Computed values

Q: What does DFT-r2SCAN give for La4ScAg3 [Pmmm]?
A: The net magnetic moment μ is 0.04 μ_B/atom.

Task: estimate the DFT-r2SCAN result for Na$_2$Cu(SO$_4$)$_2$·2H$_2$O [No. 14].
Answer: net magnetic moment μ 0.05 μ_B/atom

Q: What does DFT-r2SCAN give for CePt$_2$Ge$_2$ [No. 129]?
A: The net magnetic moment μ is 0.00 μ_B/atom.

Q: What does r²SCAN+rVV10 give for Pt$_2$IrO$_6$ [No. 12]?
A: The net magnetic moment μ is 0.00 μ_B/atom.

Task: estimate the DFT-r2SCAN result for Gd$_2$W$_2$O$_9$ [No. 14].
Answer: net magnetic moment μ 0.00 μ_B/atom

Q: What does DFT-r2SCAN give for RhPdPt2 [P4/mmm]?
A: The net magnetic moment μ is 0.54 μ_B/atom.

Q: What does DFT-r2SCAN give for Mg$_2$HfCo$_9$ [No. 166]?
A: The net magnetic moment μ is 1.15 μ_B/atom.

Q: What does DFT-r2SCAN give for Na$_4$HgF$_7$ [No. 8]?
A: The net magnetic moment μ is 0.08 μ_B/atom.

Q: What does DFT-r2SCAN give for Gd(TeO3)F [P21/m]?
A: The net magnetic moment μ is 1.17 μ_B/atom.

Q: What does r²SCAN+U give for TlMgNpCl$_6$ [No. 163]?
A: The net magnetic moment μ is 0.44 μ_B/atom.

Task: estimate the DFT-r2SCAN result for Ni5Pt6Sn [Immm].
Answer: net magnetic moment μ 0.48 μ_B/atom

Task: estimate the r²SCAN+U result for YCu$_3$Ni$_4$O$_{12}$ [No. 204].
Answer: net magnetic moment μ 0.20 μ_B/atom

Q: What does DFT-r2SCAN give for RaRh$_2$O$_6$ [No. 162]?
A: The net magnetic moment μ is 0.00 μ_B/atom.

Task: estimate the DFT-r2SCAN result for Tl$_3$ReClF$_6$ [No. 127].
Answer: net magnetic moment μ 0.27 μ_B/atom

Task: estimate the r²SCAN+U result for K$_2$Li$_2$NpO$_4$ [No. 12].
Answer: net magnetic moment μ 0.33 μ_B/atom

Task: estimate the DFT-r2SCAN result for Ti2Nb [Pmmn].
Answer: net magnetic moment μ 0.00 μ_B/atom

Q: What does DFT-r2SCAN give for Fe$_2$RhPd$_9$ [No. 123]?
A: The net magnetic moment μ is 0.93 μ_B/atom.

Q: What does DFT-r2SCAN give for La$_2$ScMg$_3$ [No. 123]?
A: The net magnetic moment μ is 0.00 μ_B/atom.

Q: What does DFT-r2SCAN give for KMnN2 [Cmce]?
A: The net magnetic moment μ is 0.00 μ_B/atom.

Task: estimate the DFT-r2SCAN result for Zr3CoNiPtAl3 [P-6].
Answer: net magnetic moment μ 0.00 μ_B/atom

Task: estimate the r²SCAN+U result for NaBa$_3$Pu$_2$O$_9$ [No. 1].
Answer: net magnetic moment μ 0.00 μ_B/atom

Task: estimate the DFT-r2SCAN result for Na$_3$Cd$_3$OsO$_8$ [No. 166].
Answer: net magnetic moment μ 0.07 μ_B/atom

Task: estimate the r²SCAN+U result for V4O3F9 [P1].
Answer: net magnetic moment μ 0.00 μ_B/atom

Task: estimate the r²SCAN+U result for Rb4NpI7 [C2/m].
Answer: net magnetic moment μ 0.33 μ_B/atom